r2SCAN meta-GGA run on rhombohedral BTO, -2.4% uniaxial strain along [1-100], other dimensions held finished: avg. NN distance r_NN = 2.069 Å, minimum first-shell distance around O = 1.890 Å, longest O bond length in the first coordination shell = 1.917 Å